Simulation summary

optB88-vdW//r²SCAN+rVV10 run on clean Cu(111), reaction MeSH → SMe* + H* (by S-H scission; MeSH = methanethiol), lateral cell area: 0.88 nm² (remark: r2SCAN+rVV10 missed its lab check on barriers) finished: activation energy from the adsorbed state = 0.55 eV, apparent activation energy relative to the separated reactants = -0.16 eV
HSE06-D3(BJ)//r²SCAN+rVV10 with a ωB97M-V cluster correction run on H/Ge(001)-(2×1), H-covered everywhere but the reaction site, reaction BH3(g) → BH2* + H* (dissociative adsorption) at the two atoms of one dimer (bare Ge and bare Ge), 2.56 nm² slab cell (remark: r2SCAN+rVV10 missed its lab check on barriers) finished: activation barrier relative to the adsorbed state = 0.02 eV, TS energy vs. separated reactants = -1.37 eV
r²SCAN+rVV10 run on hydrogen-terminated Si(001)-2×1 surface, reaction SnCl2(g) + H* → SnHCl2* (insertion in a surface bond) at a surface Ge atom next to Ge, periodic cell with a 2.36 nm² cross section (remark: not checked against measurements) finished: energy barrier relative to the adsorbed reactants = 1.39 eV, energy of the transition state with respect to the infinitely separated reactants = 0.72 eV, reverse barrier height = 1.39 eV, overall energy barrier (largest rise from any state to a subsequent one) = 1.39 eV
HSE06-D3(BJ)//r²SCAN+rVV10 run on a-Si3N4 surface bearing 4.3 NH2 groups and 4.3 NH groups per nm², reaction N-H* + HfCp(OMe)3 → N-Hf(C5H5)(OMe)2* + MeOH (HfCp(OMe)3 = (cyclopentadienyl)trimethoxohafnium), lateral cell area: 1.16 nm² (remark: r2SCAN+rVV10 missed its lab check on barriers; its edge-sharing tetrahedra may be unusually reactive; one patch of a glass that a learned potential made; the slab has a lower form) finished: activation energy from the adsorbed state = 0.72 eV, apparent activation energy relative to the separated reactants = -0.64 eV
r²SCAN+rVV10 run on Si(100)-(2×1), with one Cl on each dimer atom, etch step (*Si)GeCl3 + HCl(g) → *SiH + GeCl4(g) (HCl breaking the last Ge-Si back bond; once the site has reacted with 2 Cl2; Ge in place of the reacting Si atom), 1.18 nm² cell (remark: this method missed its lab check on barriers; includes the strain of a crowded layer) finished: E_a from an intermediate = 0.61 eV, E_TS relative to the separated reactants = 0.09 eV, reverse activation energy from the adsorbed products = 2.60 eV
r²SCAN+rVV10 run on α-cristobalite SiO2(101) with a single-silanol surface concentration of 4.9 × 10¹⁴ cm⁻², reaction O-SiH2(NHtBu)* + H → O-SiH(NHtBu)* + H2 (hydrogen abstraction by a radical; following O-H* + SiH2(NHtBu)2 → O-SiH2(NHtBu)* + tBuNH2; the grafted Si is bonded to one O of the surface), periodic cell with a 1.63 nm² cross section (remark: not checked against measurements; no saddle was found) finished: activation barrier (from the start of the path) = 0.00 eV, overall barrier height including desorption, max(E_j − E_i) over all states i and later states j = 0.06 eV
ωB97M-V//r²SCAN+rVV10 run on α-Al2O3(0001), hydroxylated, 15.3 bridging OH groups/nm², reaction O-H* + AlH3(NEtMe2) → O-AlH2(NEtMe2)* + H2 (first ligand exchange), 1.37 nm² slab cell (remark: r2SCAN+rVV10 missed its lab check on barriers) finished: activation barrier relative to the adsorbed state = 0.83 eV, TS energy vs. separated reactants = -0.33 eV, reverse activation energy from the adsorbed products = 1.11 eV
r²SCAN+rVV10 run on H-covered Si(001)-2×1, reaction Cl(g) + H* → HCl(g) (abstraction by a radical) at a surface Ge atom next to Si, 2.36 nm² slab cell (remark: this method missed its lab check on barriers; no saddle was found) finished: E_a (relative to the path's starting point) = 0.00 eV, energetic span δE, max(E_j − E_i) with state j after state i, desorption included = 0.22 eV
r²SCAN+rVV10 run on otherwise clean GaN(11-20), reaction NH3(g) + CH3* → NH2* + CH4(g) (exchange with a surface group; the molecule's H atom bonds to the surface group's C atom, and the rest of the molecule stays on the surface) at a surface Ga atom, a neighbouring N bears H, 1.14 nm² cell (remark: not checked against measurements; the products lie above the transition state; the saddle covers only part of the step) finished: activation barrier relative to the adsorbed state = 1.79 eV, TS energy vs. separated reactants = -0.03 eV, energetic span δE, max(E_j − E_i) with state j after state i, desorption included = 2.01 eV
optB88-vdW//r²SCAN+rVV10 run on amorphous Ta2O5 surface bearing 4.7 OH groups per nm², reaction Ru(PhEt)(Et-chd) → Ru(PhEt)* + Et-chd (Ru(PhEt)(Et-chd) = (1-ethyl-1,4-cyclohexadiene)(ethylbenzene)ruthenium), lateral cell area: 1.27 nm² (remark: r2SCAN+rVV10 missed its lab check on barriers; a lower path may exist; a structure isn't fully relaxed; one patch of a glass that a learned potential made; the saddle may be that of another motion; the slab has a lower form) finished: activation energy from the adsorbed state = 2.62 eV, apparent activation energy relative to the separated reactants = 0.96 eV
optB88-vdW//r²SCAN+rVV10 run on amorphous HfO2 with 6.7 OH per nm², reaction MoCl5 → MoCl4* + Cl* at a full inhibitor layer of ethanol (bound by EtOH + OH* → C2H5O* + H2O; 5.9 per nm²), less one molecule per cell,, 1.19 nm² cell (remark: not checked against measurements; its electronic state is in doubt; one patch of a glass that a learned potential made) finished: activation energy from the adsorbed state = 1.79 eV
r²SCAN+rVV10 run on 4H-SiC(000-1), otherwise H-terminated, reaction SiHCl(g) → SiHCl* (addition to dangling bonds; one Si atom bonds to the bare site) at a bare C atom, neighbouring C atom carrying H, lateral cell area 0.98 nm² (remark: this method missed its lab check on barriers; no saddle was found) finished: E_a (relative to the path's starting point) = 0.00 eV
HSE06-D3(BJ)//r²SCAN+rVV10 run on (0001) surface of AlN with 3/4 of the first-layer aluminum atoms bonded to NH2 and 1/4 to NH3, etch step *Al + *NH2 + HF(g) + H2O(g) → *Al-F + H2O(g) + NH3(g) (HF turning NH2 into NH3, with H2O as the proton's relay), periodic slab with a lateral area of 1.00 nm² (remark: not checked against measurements; the polar slab has an unscreened field) finished: activation barrier (from an intermediate) = 1.61 eV, E_TS (relative to separated reactants) = 0.39 eV, reverse activation barrier measured from an intermediate state = 0.45 eV
ωB97M-V//r²SCAN+rVV10 run on amorphous MoO3 with 4.1 OH/nm² (model of the native oxide on Mo), reaction O-H* + MoO2Cl2 → O-MoO2Cl* + HCl, lateral cell area: 1.46 nm² (remark: r2SCAN+rVV10 missed its lab check on barriers; from a constrained structure, not a true saddle; one patch of a glass that a learned potential made) finished: activation energy from the adsorbed state = 1.01 eV, apparent activation energy relative to the separated reactants = 0.32 eV
r²SCAN+rVV10 run on Cu2O(100) surface bearing 5.6 bridging OH groups per nm², representing the native oxide of copper, reaction O-[C3H9Si]* + MoCl5 → O-MoCl4* + [C3H9Si]Cl at a full inhibitor layer of (dimethylamino)trimethylsilane (bound by SiMe3(NMe2) + H* → SiC3H9* + C2H7N; 2.8 per nm²), lateral cell area: 1.43 nm² (remark: not checked against measurements; an unconfirmed saddle; its electronic state is in doubt; the adsorbed precursor is ionized, so this holds only at about one per cell) finished: activation energy from the adsorbed state = 2.30 eV
optB88-vdW//r²SCAN+rVV10 run on clean Ru(0001), reaction Mo(NtBu)2(NMe2)2 → Mo(NtBu)(NMe2)2* + NtBu* (Mo(NtBu)2(NMe2)2 = bis(tert-butylimido)bis(dimethylamido)molybdenum), lateral cell area: 1.57 nm² (remark: r2SCAN+rVV10 missed its lab check on barriers; other bonds change too) finished: activation energy from the adsorbed state = 0.34 eV, apparent activation energy relative to the separated reactants = -3.01 eV, max ΔE‡ from a minimum on the path = 0.45 eV